Simulation summary

InNiCo<sub>2</sub> (I4/mmm), (001) in-plane biaxial strain of +2.4%, no out-of-plane cell relaxation by PBE -> mean distance to the nearest neighbour 2.681 Å, shortest distance from Ni to its first shell of neighbours 2.681 Å, longest distance from Ni to its first shell of neighbours 2.701 Å
PdTiTe<sub>4</sub> (P-3m1), using the HfPdTe<sub>4</sub> cell parameters by rev-vdW-DF2 -> mean distance to the nearest neighbour 2.761 Å, mean distance from the Ti site to its 6 nearest neighbours 2.824 Å